DFT results

- orthorhombic InAsSe [Pnma]: r2SCAN+rVV10 compression modulus 23 GPa